First-principles data

Formula, Symmetry, Case, Method, Result
YIr2Si2, P4/nmm, "Zn substituting for Si (5-fold site), 12.5% Zn", DFT (r2SCAN), lattice constant a 4.147 Å; lattice constant c 9.766 Å; mean distance from the doped site to its 5 nearest neighbours 2.526 Å; change in volume per atom 1.072 %
O1-nickel dioxide, -, "substitutional P impurity at the Ni site, 1 out of 9", r²SCAN+D3(BJ), lattice constant a 2.761 Å; lattice constant c 4.393 Å; mean distance from the doped site to its 6 nearest neighbours 1.719 Å; change in volume per atom -0.916 %
Ti5Mo3Al4N4, P3m1, -, DFT (r2SCAN), lattice constant a 2.970 Å; lattice constant c 27.18 Å
InGaS2Se, Cm, -, DFT (r2SCAN), lattice constant a 13.09 Å; lattice constant b 3.826 Å; lattice constant c 5.561 Å
CsSrBi, P4/nmm, -, DFT (r2SCAN), lattice constant a 5.798 Å; lattice constant c 9.033 Å
Nb4MoSi3, C2/c, "substitutional Cr impurity at the Mo site, 1 out of 4", DFT (r2SCAN), lattice constant a 11.14 Å; lattice constant b 9.955 Å; lattice constant c 4.993 Å; mean distance from the doped site to its 6 nearest neighbours 2.501 Å; change in volume per atom -0.915 %
Hf4InGaN2, P-6m2, "As substituting for N, 1 in 8", DFT (r2SCAN), lattice constant a 3.280 Å; lattice constant c 14.33 Å; mean distance from the doped site to its 6 nearest neighbours 2.471 Å; change in volume per atom 3.939 %
ordered SrNi2Ge0.5Si0.5, P-3m1, -, DFT (r2SCAN), lattice constant a 4.053 Å; lattice constant c 10.49 Å; density 5.682 g/cm³; mean distance to the nearest neighbour 2.508 Å; shortest distance between two atoms 2.364 Å